Calculated properties

β-trisilicon tetranitride (P6_3/m, #176), starting from the P63 structure
functional: SevenNet-l3i5+D3(BJ) (machine-learned potential)
ΔE (vs. P63/m phase): 0.00 meV/atom